Computed values

* Au₃AsS₃ (R3c), temperature: 300: Boltzmann equation in r2SCAN+rVV10 directionally averaged lattice thermal conductivity κL at 300 K from the r2SCAN phonon BTE 0.89 W/m-K, r2SCAN BTE phonon thermal conductivity κph in the direction of poorest heat conduction at 300 K 0.83 W/m-K, ratio of largest to smallest principal lattice thermal conductivity at 300 K from the phonon Boltzmann equation at the r²SCAN level 1.22, mean relative spectral width of the phonon modes at 300 K from Boltzmann transport theory at the r²SCAN level 1.49 %, Wigner coherence term as a fraction of the total lattice thermal conductivity at 300 K (r2SCAN, Boltzmann transport) 10.27 %
* NaGaGeSe4 (I-4): r2SCAN+rVV10 compression modulus 26 GPa
* Sc₈O₇ (Fm3̄m): isotropic Eliashberg theory in PBEsol isotropic Migdal–Eliashberg critical temperature 16.2 K
* Ba₃Mo₂O₈ (C2/c): r2SCAN+U calculated Eg (direct) 1.44 eV, calculated band gap including spin-orbit coupling 1.39 eV
* Fe₅TiO₉ (P3c1): r2SCAN enthalpy of formation -2.0 eV per atom
* CaAlTiN₃ (Cc): PBEsol compression modulus 148 GPa
* MnTeO4 (P2/c): HSE06 atomic volume 12 A^3/atom
* Sc₄In₂O₉ (P3̄c1): r2SCAN magnetization M 0.0 μ_B/atom
* Ba₂BiTe (C2/m): r2SCAN+rVV10 enthalpy of formation -1.5 eV per atom
* SrCu₉Ge₄ (I4/mcm): r2SCAN enthalpy of formation -0.2 eV per atom
* MoB₂Te₄ (0001) surface (P6̄m2): r2SCAN+rVV10 surface energy σ 0.2 J/m2
* tetragonal chalcocite (Cu₂S): HSE06 calculated bandgap 1.5 eV; vs measured: Cu2S (phase not stated): band gap 1.2 eV (0 K)
* Ba₃PdSi (R3): r2SCAN density 4.75 g/cm³, E_coh 3.41 eV per atom
* YZr3Rh3PtSb4 (R3m): r2SCAN calculated EP at the smallest direct gap 0.10 eV
* ZnSi₄C₄ (P3̄m1): r2SCAN magnetization M 0.0 μ_B/atom
* Zn₂GeSiAs₄ (I4̄2m): HSE06 calculated Eg (direct) 0.61 eV
* CaNd3Sc4Te8 (P2/m), no spin: r2SCAN (remark: 4f levels left out) calculated bandgap 0.0 eV
* Ru₅Si₃ (P4/mmm): r2SCAN calculated bandgap 0.0 eV
* LiBa₂InTe₃ (P3m1): at 0 K, r2SCAN+rVV10 max. clamped EO coefficient rij 7.85 pm/V, maximum n³r (clamped) 121.0 pm/V, best-direction ratio of clamped n³r to the dielectric constant along the field 10.50 pm/V
* 2H-MoS₂ (0001) surface (P6₃/mmc): r2SCAN+D4 surface energy σ 0.2 J/m2
* Mg₄P₆ON₁₂ (I4̄3m): r2SCAN compression modulus 155 GPa
* Ba₄Ca₂YAgHf₈O₂₄ (Pm): r2SCAN shear modulus G 88 GPa, Young's modulus 224 GPa
* LiAg₃Ti₂Se₆ (P31m): r2SCAN+rVV10 atomic volume 22 A^3/atom
* W₇N (C2/m): r2SCAN density 18.62 g/cm³, decomposition energy (negative if stable) 75 meV per atom, E_coh 7.62 eV per atom, DOS(EF) 0.41 per eV per atom